Simulation summary

At the LAK on r2SCAN geometries level, an O atom (neighbours Zn at 1.95 Å (which has 4 O), Zn at 1.97 Å (4 O), In at 2.14 Å (5 O), In at 2.28 Å (4 O); 3.15 Å from the defect) at an O vacancy (charge 0; the missing O was bonded to 3 In and 1 Zn; nearest metals In at 2.0 Å, Zn at 2.4 Å, In at 2.5 Å, In at 2.5 Å and In at 3.0 Å) in In-Ga-Zn oxide (amorphous, 1:3:6 metal atomic ratio) (remark: such values missed their lab check; a learned potential made the glass; it may ionize in a larger cell) shows a ¹⁷O quadrupole coupling constant (C_Q) of 2.06 MHz and an electric-field-gradient (EFG) asymmetry η of 0.45. At the HSE06 ΔSCF on r2SCAN+rVV10 geometries level, an N atom (in C7H12HfNO; bonded to 2 C and Hf; accepting an H bond from O) of the adsorbed product of the step O-Hf(C5H5)(NMe2)2* + H2O → O-Hf(C5H5)(NMe2)(OH)* + HNMe2 (earlier: HfCp(NMe2)3 binds at O-H and loses NMe2 as HNMe2) on OH-terminated amorphous Ta2O5 (4.7 OH nm⁻²) (adsorption density 0.79 nm⁻²) (remark: not checked against measurements; one small patch, and a learned potential made the glass; the surface is metastable, as it has a lower form; the product may have lower forms) shows a N 1s binding-energy shift relative to gas-phase HfCp(NMe2)3 (N bonded to 2 C and Hf), averaged over 3 atoms of this kind of 0.00 eV. According to ωB97M-V/SMD//B3LYP-D4, transition state 3 along the aqueous-phase H2O2 oxidation pathway of the Al-P bond in cluster AlCl2(H2O)-PH2, representing AlP (3 further explicit waters, etchant at 1 mol/L, multistep oxidation; at this point: 2 H transfers) has a Wiberg bond index (WBI) for the Al-P bond to the departing group of 0.42, a net atomic charge of the aluminum centre from intrinsic atomic orbitals of 1.08 e and an IAO partial charge of the leaving phosphorus atom of 0.22 e. According to DFT-r2SCAN, the 10 non-hydroxyl O atoms (those within 4 Å of the defect) at interstitial H (charge +1; as a hydroxyl; nearest metals In at 2.6 Å, In at 2.6 Å, In at 2.6 Å, In at 2.7 Å and Zn at 2.8 Å) in amorphous In-Zn oxide (In:Zn = 2:1) (remark: not checked against measurements; a learned potential made the glass; includes a lasting rearrangement of the glass; without the cell's charged background, about 0.2 eV higher per unit of positive charge) has an initial-state contribution to the mean oxygen 1s binding-energy shift from the same atoms in the absence of the defect of 0.04 eV. According to TASK on r2SCAN geometries, Lu-substituted β-Ga2O3 (C2/m, Lu on Ga sites, Lu/(Lu+Ga) = 4.17 at.%, 1.6×10²¹ cm⁻³) (neutral dopants periodically arranged on Cs sites with 6-fold oxygen coordination, undoped lattice constants from r2SCAN, SOC omitted) (remark: not checked against measurements) has a host-core-aligned shift of the valence band maximum (VBM) with doping of -0.026 eV, a band-unfolding weight of the VBM state of 97 %, a Lu share of the VB edge of 0.2 %, an EC(doped) − EC(undoped) with the host cores aligned of 0.131 eV, an unfolded weight at the conduction band edge Ec of 96 % and a Lu-projected weight of the conduction-band edge of 0.9 %. At the ωB97X-D3(BJ) level, the post-reaction complex of the gas-phase protolysis ZrF3I + HI → ZrF2I2 + HF (multiplicity = 1) shows a relative entropy at 298 K and 1 bar (vs. separated reactants) of -123.8 J/(mol K) and a Hirshfeld partial charge summed over the first reactant's atoms of -0.07 e. At the DD-PBE0 on HSE06 geometries level, the complex formed by Zr-site La and interstitial H (La_Zr–H_i) in ordered Hf0.5Zr0.5O2 (space group Pc, No. 7) (polar orthorhombic phase, Hf and Zr in alternate (001) planes, charge -1, spin 1/2, about C1 symmetry, nucleus: Hf with 7 O at 2.04 to 2.25 Å, 3.46 Å from the atom with the most spin) (remark: hardly checked against measurements for such a metal; this charge is never the stable one; the isotropic part lacks core polarization) shows a ¹⁷⁷Hf isotropic hyperfine parameter a_iso of 11.4 MHz and an axial part (A∥ − A_iso)/2 of the ¹⁷⁷Hf hyperfine tensor of -0.40 MHz. According to DFT-r2SCAN, Ga-site As (AsGa) in ordered Ga0.75Al0.25P (space group P-43m, No. 215) (alloy with ordered site occupancies) has a shortest As–P bond length, q = 0 of 2.50 Å and an As off-site displacement, q = 0 of 0.01 Å. According to DFT-r2SCAN, a freestanding NW (wire axis ∥ [100], D = 1.65 nm) of NbAs (niobium monoarsenide) (space group I41md, No. 109) (42 atoms per unit cell, composition Nb21As21) (remark: partly reconstructed from the ideal cut; magnetic here, unlike the bulk, perhaps spuriously) has a mean change in bond length after relaxation, relative to the as-cut structure of 0.8 % and a maximum wire width measured from nucleus to nucleus of 16.2 Å. At the harmonic transition-state theory on r2SCAN+rVV10//rev-vdW-DF2 level, CO dissociation to C* + O* on Co/Si-terminated CoSi(100) at 3.4 CO nm⁻² precoverage (supercell area of 1.17 nm²) (remark: the same calculation in rev-vdW-DF2 missed its lab check on clean surfaces' barriers; the surface itself rearranges; the energy of spin polarization is rev-vdW-DF2's; the slab's lower magnetic state isn't used) shows a log10 kb (s⁻¹ per site, unit coverages) at 300 °C of 1.6. According to rev-vdW-DF2, an ordered monolayer of the carboxylic acid C12H25NO2 (R-COOH → RCOO* + H*, R = 11-aminoundecyl, H* on a surface anion) on pristine anatase TiO2(101) (1-molecule cell, 2.58 molecules/nm²) (remark: this kind of calculation missed its lab check; such tilts were far too large) has a tilt angle of the tails relative to the surface normal of 64 °. At the r2SCAN on r2SCAN+rVV10 geometries level, a Cl atom (in Cl3Mo; bonded to Mo) of reacted MoCl5 (split into Cl3Mo (on Si and Ti) and 2 × Cl (on Ti)) on bare TiSi2 (001) substrate (C54 phase) (adsorption density 0.64 nm⁻²) (remark: the thin slab distorts; the surface is metastable, as it has a lower form; may be in another magnetic state; other products may be lower) shows a Q_Bader of Cl (ground state) of -0.58 e, a q_Bader(Cl) with the core hole (hole charge included) of 0.01 e and a change in adsorbate Bader electron population from the ground state to the core-hole state (overestimates electron transfer) of 0.76. According to DFT-r2SCAN, an O atom (bonded to 2 In and 1 Ga; 3.46 Å from the defect) at interstitial H (charge -1; as a hydroxyl; nearest metals Ga at 2.3 Å, In at 2.3 Å, In at 2.6 Å, In at 2.9 Å and Ga at 2.9 Å) in amorphous In-Ga-Zn oxide (In:Ga:Zn = 3:2:1) (remark: not checked against measurements; a learned potential made the glass; it may ionize in a larger cell; metals trap two of the electrons, and in HSE06 such forms are almost never as stable as charge +1; without the cell's charged background, about 0.2 eV higher per unit of positive charge; with the core hole its sign may differ) has an initial-state chemical shift of the O 1s binding energy from its mean in the defect-free film of -0.13 eV and an initial-state oxygen 1s core-electron binding energy minus that of the same atom without the defect of -0.03 eV. At the DFT-r2SCAN level, an H atom (neighbours Zn at 1.84 Å (which has 3 O), In at 1.89 Å (4 O); nearest O at 2.88 and 2.92 Å) at an O vacancy holding two H (charge +2; as one H on metal and a hydroxyl; the missing O was bonded to 3 In and 1 Zn; nearest metals Zn at 1.9 Å, In at 2.1 Å, In at 2.2 Å, Ga at 3.7 Å and In at 3.8 Å) in In-Ga-Zn oxide (amorphous, 2:1:2 metal atomic ratio) (remark: such values missed their lab check, which had only other elements; a learned potential made the glass) shows a NQCC C_Q for ²H of 0.051 MHz and an electric-field-gradient (EFG) asymmetry η of 0.28. At the DFT-PBEsol level, a single Rh atom adsorbed on Ag(100) (remark: the same calculation in r2SCAN+rVV10 missed its lab check on barriers) shows a lowest-barrier direction's hop activation energy of 1.107 eV and an adatom–substrate atom exchange barrier of 0.546 eV. At the r2SCAN molecular dynamics level, the phosphorus recoil atom in GaP (gallium monophosphide) (space group F-43m, No. 216) (T = 0 K, 144 atoms, CN = 4 (Ga), initial velocity along [-0.2 -1 -0.57], 29° off the PKA→bonded neighbor vector, impact parameter b = 1.1 Å to Ga 2.1 Å ahead) shows a maximum excursion d_max of the primary knock-on atom (PKA) following a recoil of 29.7 eV of 3.43 Å, a maximum excursion d_max of the primary knock-on atom (PKA) following a recoil of 35.7 eV of 3.15 Å, a maximum excursion d_max of the primary knock-on atom (PKA) following a recoil of 39.1 eV of 3.19 Å and a maximum excursion d_max of the primary knock-on atom (PKA) following a recoil of 42.8 eV of 5.33 Å. At the r2SCAN ΔSCF on r2SCAN+rVV10 geometries level, an N atom (bonded to 2 C and Ta; one of 3 alike) of intact adsorbed Ta(NtBu)(NEt2)3 on OH-terminated amorphous Al2O3 (7.2 OH nm⁻²) (adsorption density 0.45 nm⁻²) (remark: not checked against measurements; one small patch, and a learned potential made the glass; the surface is metastable, as it has a lower form; at best metastable, as a reacted form is lower) shows a ΔEB(N 1s) w.r.t. N bonded to 2 C and Ta in gas-phase Ta(NtBu)(NEt2)3 of -0.65 eV, an initial-state part of the N 1s shift (relative to N bonded to 2 C and Ta in gaseous Ta(NtBu)(NEt2)3) of -0.05 eV and a final-state (screening) part of the N 1s shift (relative to N bonded to 2 C and Ta in gaseous Ta(NtBu)(NEt2)3) of -0.60 eV. At the DFT-r2SCAN level, the complex formed by a Sb substitutional and a Sn substitutional (SbGe–SnGe) in diamond-cubic germanium (space group Fd-3m, No. 227) (at the measured lattice, charge +1, atom: Sb with 3 Ge at 2.61 Å and 1 Sn at 2.76 Å, part of the defect) shows a QTAIM atomic charge of Sb in the ground state of -0.10 e. According to DFT-HSE06, nitrogen on the oxygen site near the interface of a-Al2O3 on a-In3GaZn2O8 (site with 2 Ga and 1 Zn neighbors in amorphous In3GaZn2O8, 2.4 Å away from interface 1) (remark: one site in one model) has a total spin magnetization in charge state +4 of 1 μB, a closest-neighbor bond length of the N atom, to O, charge state +4 of 1.257 Å, a Q(N) from IAO analysis, charge state +4 of 0.12 e and a largest Hirshfeld atomic magnetic moment, on N, in charge state +4 of 0.51 μB. According to RPBE on r2SCAN geometries, Re migration by the vacancy mechanism in RuAl (space group Pm-3m) (on Al's site, paired with a vacancy of Al, rich limits set by the pure elements or spontaneous vacancies, ignoring other compounds) (remark: the same calculation in r2SCAN missed its lab check; the vacancy wasn't relaxed in its final electronic state; diffusion in real samples may be far faster) has an activation energy of diffusion with equilibrium vacancies, Ru-rich of 6.46 eV and an activation energy of diffusion with equilibrium vacancies, Al-rich of 7.73 eV. According to r2SCAN molecular dynamics, the recoil ejection of HfCl4 from the surface of initially bare amorphous HfO2, then with 7.5 HCl per nm² added (HfCl4 incl. shared ligands, outward surface-normal kick, 2 Hf-Cl, 2 Cl-Hf surface bonds, Hf 2.09 Å below the top atom, 1.19 nm² cell, 0 K) (remark: not checked against measurements; may be off, as the trajectory didn't conserve energy well; a learned potential made the glass) has an estimated residual outward kinetic energy of HfCl4 after escape, for a recoil energy of 4.046 eV of 0.23 eV. At the r2SCAN+rVV10 level, one O atom on free-standing monolayer 1H-MoS2 with a double S vacancy spanning both faces at minimum separation (at the top of the permeation barrier) (remark: bonds of the sheet break open) shows a total spin magnetic moment of 2 μB. According to r2SCAN + one-dimensional multiphonon theory with HSE06 coupling, the complex formed by a Si substitutional and a vacancy (SiC–VC) in C (carbon) (space group Fd-3m, No. 227) (μ_tot(q = 0) = 2 μB, μ_tot(q = -1) = 1 μB) (remark: from an extrapolated curve; other routes probably dominate; such values missed their lab check badly, and real capture can be far faster) has a direct multiphonon-emission cross section for valence-band hole capture at 300 K, q = -1 of 7.7e-21 cm². At the r2SCAN+rVV10 on rescaled rev-vdW-DF2 geometries level, Ag_Ni in NiAl(100) (Al-terminated, site depth 1.4 Å) (remark: the same calculation in rev-vdW-DF2 missed its lab check on pure metals; metastable, as a structure with a displaced host atom lies lower; reference state: run without spin, though it may be magnetic) shows a solute segregation energy (zero at the corresponding site 4.3 Å deep, negative where this site is more stable) of -0.07 eV. At the PBEsol ΔSCF on HSE06 geometries level, a Si atom (bonded to 2 Si at 2.38 Å and 1 Ge at 2.56 Å; 2.0 Å from the defect's centre; 0.7 Å into the Si from the interface) at a Si vacancy (charge -1; spin moment 1 μB; 0.7 Å into the Si0.5Ge0.5 from the interface) in a stack of pseudomorphic Si0.5Ge0.5/Si(001) (remark: atoms' shifts narrowly missed their lab check; one small model of the interface; the frozen core made Si's shifts 12% too large in test molecules; includes this model's interface dipole) shows an initial-state component of the Si 2p binding-energy shift, referenced to the average peak position inside the pristine Si0.5Ge0.5 of 0.26 eV. According to r2SCAN+rVV10, the ligand transfer F* + NbCl5 → Cl* + NbFCl4, which hands Cl to a top Zr atom (originally bonded to 5 F and 3 O) on F-covered monoclinic ZrO2(-111), 18.0 F atoms/nm² (1.33 nm² supercell) (remark: not checked against measurements; the starting site has a lower form; the surface is metastable, as it has a lower form) has an adsorption energy of the reactant in the initial state, negative when bound of -0.81 eV, an energy of the adsorbed product state with respect to the separated reactants of -0.33 eV and an energy of reaction from isolated reactants to desorbed products, with the surface in its most stable structure found of 0.16 eV. According to r2SCAN-D4/SMD//B3LYP-D4 with 12 explicit outer waters, the aqueous equilibrium [Ge(OH)6]²⁻ + C6H6O3 ⇌ [Ge(C6H5O3)(OH)5]²⁻ + H2O (ligand, in any protonation state: maltolate) (remark: not checked against measurements, and ωB97M-V/SMD's mean absolute error on binding constants is 2.5 log units) has a log Keq at 25 °C of 3.3. At the RPBE//rev-vdW-DF2 level, Ti(N(CH3)2)3Cp adsorbed on N/Ti-terminated TiN(100) (remark: the same calculation in rev-vdW-DF2 missed its lab check) shows an energy of formation from gaseous Ti(N(CH3)2)3Cp of 1.80 eV. At the RPBE on rescaled rev-vdW-DF2 geometries level, Ni-terminated δ-Ni2Si(100) slab with C in a subsurface interstitial position (axes b < a < c, 1.9 C atoms/nm², most stable site up to 2.15 Å deep) (remark: the same calculation in rev-vdW-DF2 missed its lab check on pure metals) shows an energy difference ΔE with respect to C at the surface adsorption site of 0.54 eV. At the harmonic transition-state theory on optB88-vdW//rev-vdW-DF2 level, the dissociation of adsorbed Si2H6 into adsorbed SiH3SiH2 and H on O-covered, Si-terminated tetragonal WSi2(112) (12.9 O nm⁻²) (supercell area of 1.24 nm²) (remark: the same calculation in rev-vdW-DF2 missed its lab check on clean surfaces' barriers; the surface itself rearranges; may include a further rebuilding of the surface) shows a log10 of the forward rate coefficient in s⁻¹ at 200 °C of -1.6, a log10 of the forward rate coefficient in s⁻¹ at 300 °C of 0.9, a log10 of the forward rate coefficient in s⁻¹ at 400 °C of 2.7, a log10 kb (s⁻¹ per site, unit coverages) at 300 °C of 0.0 and a log10 of the reactive sticking coefficient at 300 °C, neglecting site blocking by the layer of -9.3. According to rev-vdW-DF2//r2SCAN+rVV10, the etch step *NiBr + *Br → NiBr2(g) (the Ni is an adatom, and takes Br from the terrace) on Ni(111) with 1.2 Br/nm² on the terrace (0.83 nm² supercell) (remark: not checked against measurements; a higher saddle may lie on the way) has an activation energy barrier of 0.07 eV and an Ea,rev (from the adsorbed products) of 0.22 eV. According to LAK ΔSCF on r2SCAN geometries, a hydroxyl's O at interstitial H (charge +1) in In-Ga-Zn oxide (amorphous, 5:1:6 metal atomic ratio) (remark: a learned potential made the glass; some sites aren't minima in HSE06; some sites include a lasting rearrangement of the glass) has a 1σ scatter in ΔEB(O 1s) over 30 sites of 0.40 eV.